First-principles data

Formula	Symmetry	Case	Functional	Remark	Result
GaZn2AgS4	-	(100) thin film, ~11 Å slab cut parallel to the {110} planes of the tetragonal parent structure	HSE	-	computed band gap Eg 2.54 eV
monoclinic Ni5Pt7	P2/m	neutral v_Pt defect (next to 5 Ni and 7 Pt), in the platinum-rich limit, using a cell of 24 atoms	HSE	doubtful: it includes the strain energy of another functional's geometry	defect formation enthalpy ΔHf 1.07 eV
monoclinic AgRb2Cl7	C2/m	neutral v_Ag defect, 40-atom supercell, referenced to the pure elements	r²SCAN	-	defect formation enthalpy ΔHf 2.54 eV
orthorhombic TlRbCsSb (010)	Imm2	film 9.3 angstroms in thickness	GGA-PBEsol	-	VBM depth below vacuum 2.27 eV